Calculated properties

crystal & system & functional & remark & shortest bond length Cl-Zn (to the surface) [Å] & longest bond length Cl-Zn (to the surface) [Å] & height above the adsorbate-free surface's top heavy atom [Å] \\
\hline
bare wurtzite ZnO(10-10) surface & Cl atom (bonded to 2 Zn of the surface) of reacted SiMe3Cl (split into C3H9Si (on O) and Cl (on Zn)), θ = 0.75 nm⁻² & r²SCAN+rVV10 & other products may be lower & 2.35 & 2.40 & 1.8 \\